Simulation summary

W-Ni-Pd compound WNiPd3 (No. 8) / rVV10 (remark: doubtful: it includes the strain energy of another functional's geometry) / mixing energy relative to WPd4 and WNi4 in the I4/m structure 38.14 meV per atom